First-principles data

Formula, Space group, System, Method, Remark, Result, expt.
ReBe₂, P6/mmm, -, r2SCAN meta-GGA, -, net magnetic moment μ 0.00 μ_B/atom, -
SrI₂, Pnma, -, r2SCAN meta-GGA, -, density 4.30 g cm⁻³; formation energy with respect to competing phases -693 meV per atom; atomisation energy per atom 3.39 eV atom⁻¹, "SrI2 (Pbca): density = 4.41 g/cm³, cohesive energy = 3.23 eV per atom (heats of formation)"
Zn₄Sn₅Sb₆Te, F-43m, -, r2SCAN+rVV10, -, K_0 49 GPa, -
EuPtTiTe₅, Pm, -, r2SCAN meta-GGA, the magnetic order is undecided, largest atom-resolved magnetic moment 6.76 μB; magnetization 0.34 T; magnitude of the spin polarization at the Fermi level 90 %; ferromagnetic stabilization energy relative to the lowest competing magnetic order 1 meV per magnetic atom, -
BaGeO₂, Cmcm, -, HSE06 hybrid DFT, -, computed E_g^dir 1.42 eV; density 5.00 g cm⁻³, -
Fe₉Ga₇, Cmmm, -, r2SCAN meta-GGA, -, spin-spiral energy gain over the lowest collinear state 15.0 meV per magnetic atom, -
SrSiH6, C2/c, -, r2SCAN meta-GGA, -, H₂ removal energy averaged over the entire H₂ content 0.38 eV per molecule; total releasable H₂ content by weight 4.97 %, -
Ti4MnInGaAl, Pmmm, "double counting: fixed, bands: pbesol, kelvin: 600", "PBEsol+DMFT at 600 K with a fixed double counting, paramagnetic", -, gap in the paramagnetic DMFT spectral function 0.0 eV; largest long-lived local moment along one axis in paramagnetic DMFT 2.64 μB; largest equal-time local moment along one axis in DMFT 3.09 μB, -